Task: estimate the r2SCAN result for the hexagonal HfTaB4 (11-20) surface (P6/mmm, no. 191) (7.8 Å slab).
Answer: work function 4.88 eV

Task: estimate the r2SCAN+SOC result for the (10-10) surface of Ca2PdAl3 (P63/mmc) (14.5 Å film).
Answer: work function 2.93 eV